| Crystal | Space group | Case | Functional | Remark | Result | expt. |
|---|---|---|---|---|---|---|
| CaF₆Ti (001) | Fm3̄m, no. 225 | 12.3 Å thin film | HSE06 hybrid DFT | - | E_surf 0.31 J/m^2 | - |
| Au₃Pt₁₂V | P4/mmm, no. 123 | neutral Oᵢ, 32-atom supercell | DFT-LDA | - | N(E) within ~0.4 eV of EF 1.066 states/eV per atom | - |
| H₆Li₂OS₃ | Cm, no. 8 | - | PBEsol+D3 | doubtful: it includes the strain energy of another functional's geometry | ΔE_mix vs. C2/m LiH₃O₂ and C2/m LiH₃S₂ 62.32 meV atom⁻¹ | - |
| LiYF4 | I41/a | - | HSE06 hybrid DFT | - | lattice parameter along the a axis 5.176 Å; c 10.74 Å | a = 5.168 Å |
| HITeZr | R3m, no. 160 | - | HISS | - | calculated smallest direct gap 2.627 eV; harmonic average of the effective mass of holes over crystal directions 0.578 m₀ | - |
| Au₃Bi₃Sn | R3̄, no. 148 | - | GGA-PBEsol | - | N(E) within ~0.4 eV of EF 0.466 states/eV per atom; elastic tensor component C11 25.03 GPa; elastic tensor component C12 7.92 GPa; elastic tensor component C13 67.43 GPa; elastic tensor component C33 90.62 GPa; elastic tensor component C44 4.77 GPa | - |
| LiPd2 | Fd-3m | Ag substituting for Li, 1 in 8 | GGA-PBEsol | - | N(E) within ~0.4 eV of EF 0.447 states/eV per atom | - |
| K2PtTe2 | C2/m | neutral Pt vacancy, 35-atom cell, from the pure elements | GGA-PBEsol | - | formation energy 1.85 eV | - |
| SrPdAgAs2 | P4/nmm | (100) surface, 4.4 Å film | r2SCAN meta-GGA | - | E_surf 0.76 J/m^2 | - |
| Cs5AuBr4 | I4/mmm | (001) surface, 18.0 Å film | HSE06 hybrid DFT | - | calculated bandgap energy 3.30 eV | - |
| Ge₂NbRu₃ (101) | P4/mmm, no. 123 | 11.4 Å thin film | r2SCAN meta-GGA | - | N(E) within ~0.2 eV of EF 0.518 states/eV per atom | - |
| MgCdZnSe3 | Imm2 | (010) surface, 4.2 Å film | GGA-PBEsol | - | EA 3.68 eV | - |
| Cd₆S₄SeTe | Cm, no. 8 | - | DFT-LDA | - | average electron effective mass 0.07 m₀ | - |
| ordered In₀.₈Al₀.₂P₀.₆Sb₀.₂As₀.₂ | Cm, no. 8 | - | HSE06 hybrid DFT | - | mean atomic volume 26.7 Å³/atom | - |
| Fe₂MnNi (112̄0) | P3m1, no. 156 | 4.9 Å thin film | r2SCAN meta-GGA | - | work function Φ 4.00 eV | - |
| BiS₃Sb | C2/m, no. 12 | 2D sheet, 2 ML | N12-SX | - | EA 4.42 eV | - |
| NiSe₆V₂ | C2/m, no. 12 | As_Se (site 2 of 3), 1/18 substitution | r²SCAN+D3(BJ) | - | N(E) within ~0.4 eV of EF 0.369 states/eV per atom | - |
| Ga3Al4N3As4 | Imm2 | Si substituting for As (site 2 of 4), 25% Si | HSE06 hybrid DFT | doubtful | N(E) within ~0.4 eV of EF 0.096 states/eV per atom | - |
| AlAsGa₂Se₃ (010) | Cm, no. 8 | 5.8 Å thin film | r²SCAN+D3(BJ)-ATM | doubtful: the cell's symmetry or starting geometry may have kept it from a lower structure | EA 4.35 eV | - |
| Rb2MgCrH6 | P-3m1 | - | r²SCANh | - | maximum local spin moment 2.018 μ_B | - |
| Na3POS3 | Cmc21 | neutral H interstitial, 32-atom cell | revPBE0 | - | calculated energy gap between occupied and unoccupied states 2.221 eV; total magnetization of the cell 1 μ_B; maximum local spin moment 0.128 μ_B | - |
| orthorhombic FeSi₂ | - | Be_Si (site 2 of 2), 1/16 substitution | GGA-PBEsol | - | energy of substitution 1.48 eV | - |
| La2Ni3IrGe4 | Cmm2 | In substituting for Ge (next to 2 Ir and 2 Ni), 1 in 12 | rVV10 | - | N(E) within ~0.4 eV of EF 0.696 states/eV per atom | - |
| ClF₇H₄Na₄ | Cm, no. 8 | - | HSE06 hybrid DFT | - | mean atomic volume 12.5 Å³/atom | - |